Task: estimate the HSE06 result for neutral Rh on the Cu site (Rh_Cu) in CuRhF₆ (R3̄) (relative to the pure elements, supercell of 32 atoms) (remark: doubtful: it includes the strain energy of another functional's geometry).
Answer: E_form -1.3 eV

Task: estimate the PBEsol result for a neutral Ni monovacancy (V_Ni) in cubic perovskite SrNiO₃ (relative to the pure elements, supercell of 40 atoms) (remark: doubtful).
Answer: E_form 4.4 eV

Q: What does mBEEF give for neutral Si on the Pd site (Si_Pd) (next to 4 Ge, 4 Ni, 4 Pd and 1 Si) in Pd₂Ni₂GeSi (P4mm) (relative to the pure elements, supercell of 24 atoms) (remark: doubtful: it includes the strain energy of another functional's geometry)?
A: The E_form is 2.9 eV.

Q: What does r²SCAN give for a neutral Ge monovacancy (V_Ge) (site 7 of 7) in SnGe₅ (Pmm2) (24-atom simulation cell, Sn-rich chemical potentials)?
A: The E_form is 2.6 eV.

Task: estimate the SevenNet-l3i5+D3(BJ) (machine-learned potential) result for a neutral N vacancy (next to 2 In and 4 Sc) in YSc4In3N8 (C2/m) (32-atom cell, from the pure elements).
Answer: E_form 2.6 eV

Task: estimate the r²SCAN result for neutral Al on the Ca site (Al_Ca) in Ca₂Rh₃Al (R3̄m) (relative to the pure elements, supercell of 24 atoms).
Answer: E_form 0.4 eV

Q: What does HSE06 give for a neutral Sb monovacancy (V_Sb) in Rh₂PdSb (I4/mmm) (relative to the pure elements, supercell of 32 atoms) (remark: doubtful: it includes the strain energy of another functional's geometry)?
A: The E_form is 4.9 eV.

Task: estimate the PBEsol result for a neutral I monovacancy (V_I) (14-fold site) in InPb₂I₅ (Fmmm) (relative to the pure elements, supercell of 32 atoms).
Answer: E_form 2.2 eV

Task: estimate the PBEsol result for a neutral S monovacancy (V_S) in a sheet of TaSSe (relative to the pure elements, supercell of 36 atoms) (remark: doubtful).
Answer: E_form 2.4 eV

Q: What does PET-MAD-S 1.6 (machine-learned potential) give for neutral Ga on the Sc site (Ga_Sc) (site 1 of 2) in Sc₃Ga₃Al₂N₈ (P4̄) (relative to the pure elements, supercell of 32 atoms)?
A: The E_form is 2.3 eV.

Q: What does PET-OMat-S (machine-learned potential) give for a neutral Al monovacancy (V_Al) (site 1 of 2) in CdAl₂SnO₆ (R3) (relative to the pure elements, supercell of 40 atoms)?
A: The E_form is 10.9 eV.

Task: estimate the HSE06 result for a neutral Al monovacancy (V_Al) (site 4 of 5) in La₂AgAl₇ (P4mm) (relative to the pure elements, supercell of 40 atoms) (remark: doubtful: it includes the strain energy of another functional's geometry).
Answer: E_form 1.1 eV

Task: estimate the LDA result for neutral Li in an interstitial position (Liᵢ) in CsGeO₆I (P312) (relative to the pure elements, supercell of 27 atoms) (remark: doubtful: it includes the strain energy of another functional's geometry).
Answer: E_form -3.6 eV

Q: What does r²SCAN give for neutral H in an interstitial position (Hᵢ) in willemite-II Si₃N₄ (28-atom simulation cell, N-rich chemical potentials)?
A: The E_form is 3.7 eV.

Q: What does vdW-DF-cx give for a neutral Co monovacancy (V_Co) (site 2 of 3) in Mn₆Co₅Pt (Immm) (relative to the pure elements, supercell of 24 atoms) (remark: doubtful: it includes the strain energy of another functional's geometry)?
A: The E_form is 2.0 eV.

Q: What does PBEsol give for a neutral Li monovacancy (V_Li) in Li₄Sr₃Si₂N₆ (C2/m) (relative to the pure elements, supercell of 45 atoms)?
A: The E_form is 2.1 eV.